crystal  system  theory  remark  result
reaction AlH(CH3)2Cl(a) + Cu(a) → Al(CH3)2Cl(a) + CuH(a) on Al/Cu-terminated (101) θ-CuAl2  -  harmonic transition-state theory on r2SCAN+rVV10//rev-vdW-DF2  the same calculation in rev-vdW-DF2 missed its lab check on barriers; a bond is so stretched that an adsorbate may be little more than its pieces; the saddle has no imaginary mode on a rigid slab  log10 k_fwd (s⁻¹ per site, unit coverages) at 200 °C 7.1; log10 k_fwd (s⁻¹ per site, unit coverages) at 300 °C 8.0; log10 k_fwd (s⁻¹ per site, unit coverages) at 400 °C 8.7
free-standing TiO2(110) thin film (rutile, P42/mnm, 6 cation layers)  2×1, bare, 1 Al for Ti and 1 interstitial H per cell (38 Å²), dopants in the topmost cation layer  PBEsol on r2SCAN+rVV10 geometries  not checked against measurements  solution energy (taking up corundum and H2O and giving off rutile TiO2) -0.058 eV per Al; dopant-induced shift in the vacuum-level step ΔE_vac (dopant side minus far side) -0.85 eV